{"compound": "F6 Tl2 V1", "space_group": "#225", "system": "neutral F self-interstitial, 36-atom host supercell", "method": "r²SCAN+rVV10", "remark": "doubtful: the run may have ended in a false, metastable or unconverged electronic or spin state", "electronic density of states near the Fermi level (within about 0.4 eV) [states/eV per atom]": 0.320}
{"compound": "Cd2 P1 Sb3 Sn2", "space_group": "#5", "method": "r²SCAN+D3(BJ)", "remark": "doubtful: it includes the strain energy of another functional's geometry", "formation energy from the elements [eV/atom]": -0.06}
{"compound": "Ni1 Sn1 Y1 (101̄0)", "space_group": "#189", "system": "film thickness 6.2 Å", "method": "DFT-PBEsol", "E_surf [J m-2]": 1.54}
{"compound": "rock-salt HfN", "system": "Zr incorporated on the Hf sublattice, 1-in-27 replacement", "method": "r²SCAN+SOC", "remark": "doubtful: it includes the strain energy of another functional's geometry", "substitution energy [eV]": -0.19}
{"compound": "Al2 Ga3 N2 P3 (010)", "space_group": "#8", "system": "film thickness 7.1 Å", "method": "hybrid DFT (HSE06)", "E_surf [J m-2]": 0.82}
{"compound": "AgCuHgGeTe4", "space_group": "I-4", "system": "Cd substituting for Hg, 1 in 5", "method": "hybrid DFT (HSE06)", "calculated widest gap in the density of states around E_F [eV]": 0.461, "calculated energy gap between occupied and unoccupied states [eV]": 0.461}
{"compound": "Gd1 Ru2 Si2", "space_group": "#139", "system": "Ga incorporated on the Si sublattice, 10% Ga substitution", "method": "DFT (r2SCAN)", "electronic density of states near the Fermi level (within about 0.4 eV) [states/eV per atom]": 0.484, "DOS spin polarization near E_F [%]": -2.88, "net spin magnetic moment per cell [Bohr magnetons]": 36.42, "largest local magnetic moment (spin contribution) [Bohr magnetons]": 6.843}
{"compound": "Co1 Cu3 Ni1 (112̄0)", "space_group": "#160", "system": "film thickness 7.4 Å", "method": "AM05", "net spin moment [Bohr magnetons per atom]": 0.38}